Computed values

Crystal & Symmetry & System & Method & Remark & ¹⁴N NQCC [MHz] \\
\hline
4H-SiC & P63mc & Ti on Si's site next to interstitial N, 4H polytype, charge 0, spin 1/2, on the quasi-cubic site of Si, about Cs symmetry, nucleus: N with 1 C at 1.34 Å, 1 Si at 1.67 Å and 1 Ti at 1.92 Å, part of the defect and with the most spin & PBEsol on HSE06 geometries & the sign means little, as η is near 1 & 1.50 \\